First-principles data

Nb3Fe8Al [R3m] | DFT (r2SCAN) | volume per atom: 13.3 Å³ per atom
CrZnAl2 [I4/mmm] | DFT (r2SCAN) | real part of the dielectric constant at a wavelength of 633 nm: 13 | ε″(633 nm): 27
TiVW [Imma] | DFT (r2SCAN) | principal EFG component V_zz at the Ti site: -0.26 ×10²¹ V/m² | quadrupole asymmetry parameter for titanium: 0.19 | magnitude of C_Q(Ti): 1.54 MHz | highest ν_NQR(Ti): 0.329 MHz | principal EFG component V_zz at the V site: -1.42 ×10²¹ V/m² | quadrupole asymmetry parameter for vanadium: 0.89
Cr2Ti3Nb(PO4)6 [No. 1] | r2SCAN+U | elastic stiffness constant C24: -6.1 GPa | elastic stiffness constant C25: 6.6 GPa | elastic stiffness constant C26: 13.5 GPa | elastic stiffness constant C34: -8.0 GPa | elastic stiffness constant C35: 14.6 GPa | elastic stiffness constant C36: 5.3 GPa